solid CaMg(hmds)4, molecular crystal, space group P-1, 2 formula units per primitive cell, an ordered model of a disordered crystal by r2SCAN-D4//rev-vdW-DF2 (remark: the same calculation in rev-vdW-DF2 missed its lab check on differences between like compounds) => energy of sublimation in the static-lattice approximation 150.9 kJ/mol, heat of sublimation at 298 K (approximated as static energy − 2RT) 146.0 kJ/mol, ΔE_disp (D4 part of the static sublimation energy) 116.1 kJ/mol
the reaction Ni(PF3)4(g) + SiH3Cl(g) → NiSi(s) + 4 PF3(g) + H2(g) + HCl(g) by ωB97M-V with measured sublimation enthalpies and rev-vdW-DF2's formation energy of the solid (remark: this method missed its lab check) => ΔHr at 298 K 0.60 eV